We ran ωB97X-D3(BJ) on gaseous TiCl4(NMe3)⁻ (doublet, anion of: tetrachloro(trimethylamine)titanium) and found that its vibrational zero-point energy is 3.516 eV.
When gaseous InMe2Br⁺ (doublet, cation of: bromodimethylindium) is calculated with ωB97X-D3(BJ), the vibrational zero-point energy is 1.918 eV.
We ran ωB97X-D3(BJ) on gaseous HfF4(PMe3)⁺ (doublet, cation of: tetrafluoro(trimethylphosphine)hafnium) and found that its vibrational zero-point energy is 3.314 eV.
When gaseous WMe6⁻ (doublet, anion of: hexamethyltungsten) is calculated with ωB97X-D3(BJ), the vibrational zero-point energy is 5.807 eV.
When gaseous Ga(AsH3)⁺ (singlet, cation of: (arsine)gallium) is calculated with ωB97X-D3(BJ), the vibrational zero-point energy is 0.655 eV, the lowest vibrational frequency in the harmonic approximation is 145 cm⁻¹ and the highest normal-mode frequency (harmonic) is 2359 cm⁻¹.
When gaseous HfCl2Br2⁻ (doublet, anion of: dibromodichlorohafnium) is calculated with ωB97X-D3(BJ), the vibrational zero-point energy is 0.091 eV, the lowest vibrational frequency in the harmonic approximation is 43 cm⁻¹ and the highest normal-mode frequency (harmonic) is 326 cm⁻¹.
We ran ωB97X-D3(BJ) on gaseous CClBr (name: bromochloromethylene) and found that its vibrational zero-point energy is 0.108 eV.
When gaseous SbI3⁺ (doublet, rearranged, cation of: antimony triiodide) is calculated with ωB97X-D3(BJ), the vibrational zero-point energy is 0.055 eV.